Compound; Space group; Case; Theory; Result
InGa2BN4; P3m1; on the lattice of InAl2BN4; DFT (r2SCAN); "mean distance to the nearest neighbour 1.790 Å; mean distance from the Ga site to its 4 nearest neighbours 1.900 Å"
Li2MnSiO4; Fmm2; +1% biaxial strain in the (100) plane, other dimensions held; DFT (PBEsol); "mean distance to the nearest neighbour 1.782 Å; shortest distance from O to its first shell of neighbours 1.655 Å; longest distance from O to its first shell of neighbours 1.655 Å"
orthorhombic InBi (indium bismuthide); Immm; under uniaxial strain of +1% in the [100] direction, other dimensions fixed; DFT (PBEsol); "mean distance to the nearest neighbour 3.105 Å; shortest distance from In to its first shell of neighbours 3.105 Å; longest distance from In to its first shell of neighbours 3.302 Å"
orthorhombic Al3InPd2; Fmm2; ε_biax = +2% in the (100) plane, all other strains zero; DFT (PBEsol); "mean distance to the nearest neighbour 2.665 Å; shortest distance from Pd to its first shell of neighbours 2.625 Å; longest distance from Pd to its first shell of neighbours 2.803 Å"